First-principles data

| Crystal | Symmetry | Functional | Result |
|---|---|---|---|
| K3Tl2US6 | P-1 | r2SCAN+rVV10 | largest local spin moment inside an integration sphere 0.64 Bohr magnetons |
| V2NiAl | P4/mmm | r2SCAN meta-GGA | largest local spin moment inside an integration sphere 1.02 Bohr magnetons; total energy of the lowest non-AM ordering minus that of the lowest AM ordering -2.7 meV per magnetic atom |
| TlSrMnCl5 | C2/c | r2SCAN+U+rVV10 | largest local spin moment inside an integration sphere 4.35 Bohr magnetons |
| Zr2MnGe2 | C2/m | r2SCAN meta-GGA | largest local spin moment inside an integration sphere 3.18 Bohr magnetons |
| CoMn2S4 | Imma | r2SCAN meta-GGA | largest local spin moment inside an integration sphere 3.98 Bohr magnetons; avg. spin splitting (VBM − 1 eV to VBM) 0.054 eV; average spin splitting in the lowest 1 eV of unoccupied states 0.040 eV; maximum current spin polarization 28 %; total energy of the lowest non-AM ordering minus that of the lowest AM ordering 8.5 meV per magnetic atom |
| LaNiF5 | C2/c | r2SCAN+U | largest local spin moment inside an integration sphere 1.74 Bohr magnetons; avg. spin splitting (VBM − 1 eV to VBM) 0.016 eV; average spin splitting in the lowest 1 eV of unoccupied states 0.002 eV; total energy of the lowest non-AM ordering minus that of the lowest AM ordering 0.0 meV per magnetic atom |
| FeV3O8 | P-1 | r2SCAN+U | largest local spin moment inside an integration sphere 3.91 Bohr magnetons |
| Tl3Bi3NpSe8 | R-3m | r2SCAN+rVV10 | largest local spin moment inside an integration sphere 3.07 Bohr magnetons |
| CaOs2O6 | P-31m | r2SCAN meta-GGA | largest local spin moment inside an integration sphere 1.21 Bohr magnetons |
| Ba3AgFe2O9 | P-3m1 | r2SCAN+U | largest local spin moment inside an integration sphere 3.39 Bohr magnetons |
| UCr5P3 | P21/m | r2SCAN meta-GGA | largest local spin moment inside an integration sphere 2.87 Bohr magnetons |
| AlIrO4 | Cmmm | r2SCAN meta-GGA | largest local spin moment inside an integration sphere 0.67 Bohr magnetons |